Calculated properties

* layered hexagonal GaN doped with 41.7 cat% Y, held flat, stress-free, one quasi-random Ga28Y20N48 cell: r2SCAN+rVV10 (remark: not checked against measurements) lattice constant a 3.618 Å, lattice constant c 4.799 Å
* product complex for the gas-phase abstraction reaction RuCl₂(CO)₃ + SiH₃ → RuCl(CO)₃ + SiH₃Cl, doublet: ωB97X-D3(BJ) Ru-Cl distance (bond that the reaction breaks) 2.68 Å, Ru-Cl Mayer bond order (bond that the reaction breaks) 0.32, Si-Cl distance (bond that the reaction forms) 2.10 Å, Si-Cl Mayer bond order (bond that the reaction forms) 0.96
* non-crystalline Si₃N₄ with 4.3 surface NH₂ and 4.3 surface NH per square nanometer, reaction [C2H3O2]* + MoF6 → F* + [C2H3O2]MoF5 at a full inhibitor layer of acetic acid (bound by AcOH + NH2* → C2H3O2* + NH3; 4.3 per nm²), 1.16 nm² cell, gas at 10 Pa: transition-state theory on r2SCAN+rVV10 (remark: not checked against measurements; from a constrained structure, not a true saddle; its edge-sharing tetrahedra may be unusually reactive; one patch of a glass that a learned potential made; the slab has a lower form; with estimated vibrations) log10 of the net rate per site in s⁻¹, ignoring competing reactions (250 °C) -5.6, log10 of the net rate per site in s⁻¹, ignoring competing reactions (400 °C) -4.4, log10 of the net rate per site in s⁻¹, ignoring competing reactions (550 °C) -3.6
* gas-phase dissociation Se(vinyl)Cl⁻ → Se(vinyl)⁻ + Cl: ωB97M-V//ωB97X-D3(BJ) (remark: not checked against measurements) dissociation energy at 0 K 2.16 eV
* polar orthorhombic (Pca21) ZrO2 with Sc on 12.5% of the cation sites and compensating vacancies on 3.12% of the O sites, stress-free, one quasi-random Zr28Sc4O62 cell, uniform polarization reversal through the tetragonal structure: r2SCAN (remark: not checked against measurements; the polar phase is strongly distorted) switching barrier 11.6 meV per formula unit, energy of the reversed state relative to the start, with the dopants left in place 5.7 meV per formula unit, spontaneous polarization (half the charge switched along c) 38.7 μC/cm²
* zinc-blende GeSi, V_Si–V_Ge complex, an ordered alloy, charge -3, spin 1/2, about C1 symmetry, nucleus: Ge with 3 Si at 2.42 to 2.45 Å, 3.41 Å from the atom with the most spin: PBEsol on HSE06 geometries (remark: sensitive to the k-mesh; the isotropic part lacks core polarization) isotropic ⁷³Ge hyperfine coupling a -92.9 MHz, axial ⁷³Ge hyperfine coupling b (A∥ = a + 2b) -4.32 MHz
* monoclinic ZrO2 (P21/c), N on O's site, charge +4, at a 3-fold site of O, C1 symmetry: HSE06 at r2SCAN's lattice mean distance from N to 2 O neighbours (for the defect's N) 1.344 Å
* dissociation step *Ti(NH₃)Cl₃ → *TiCl₃ + *NH₃ on the (100) facet of TiN terminated by both N and Ti: r2SCAN+rVV10//rev-vdW-DF2 (remark: this method puts whole depositions too far uphill) reaction energy (each species adsorbed separately) 0.24 eV
* gaseous SiMe2Cl2, name: dichlorodimethylsilane: binary-encounter-Bethe (BEB) theory on Hartree-Fock orbitals with an ωB97M-V threshold (remark: not checked against measurements) peak total electron-impact ionization cross section 14.5 Å², electron energy at the peak of the ionization cross section 72 eV
* Pca2₁ ZrO₂ with Ga on 6.25% and Ta on 6.25% of the cation sites, stress-free, one quasi-random Zr28Ga2Ta2O64 cell, uniform polarization reversal with the polar and spacer layers swapping roles: r2SCAN (remark: not checked against measurements; another path to the same state is lower) switching barrier 42.0 meV per formula unit
* OH-terminated α-Al₂O₃(0001) with a bridging OH density of 15.3 nm⁻², ordered monolayer of the aminosilane C14H16F17NSi (O-H* + R-SiMe2(NMe2) → O-SiMe2R* + HNMe2, R = 1H,1H,2H,2H-perfluorodecyl), 3.41 molecules per nm², 2 per cell: BEEF-vdW on rev-vdW-DF2 geometries (remark: this kind of calculation missed its lab check; such changes were mostly too negative) change in work function on coating (the step in the vacuum level, with no band bending) 2.40 eV
* conversion of adsorbed CH₃C to adsorbed CH₃ plus an adsorbed C atom on the (131) surface of C54-type TiSi₂ (Si/Ti-terminated, a < b < c): harmonic transition-state theory on rev-vdW-DF2 (remark: this method missed its lab check on barriers; the surface itself rearranges) log10 of the forward rate constant in s⁻¹ (200 °C) -1.0, log10 of the forward rate constant in s⁻¹ (300 °C) 1.5, log10 of the forward rate constant in s⁻¹ (400 °C) 3.4, log10 of the backward rate constant in s⁻¹ (300 °C, per site at unit coverages) 5.9